{"formula": "LiCaSn", "sg": "P-6m2", "xc": "WC", "remark": "doubtful: it includes the strain energy of another functional's geometry", "ΔHf [eV/atom]": -0.64}
{"formula": "Po2S3O", "sg": "Pn-3m", "xc": "DFT-LDA", "remark": "doubtful: it includes the strain energy of another functional's geometry", "ΔHf [eV/atom]": -0.07}
{"formula": "PtS4Se2Ta2", "sg": "C2/m", "xc": "DFT-LDA", "remark": "doubtful: it includes the strain energy of another functional's geometry", "ΔHf [eV/atom]": -0.94}
{"formula": "La2Pd3PtAgGa3", "sg": "Cm", "xc": "r2SCAN meta-GGA", "remark": "doubtful: it includes the strain energy of another functional's geometry", "ΔHf [eV/atom]": -0.81}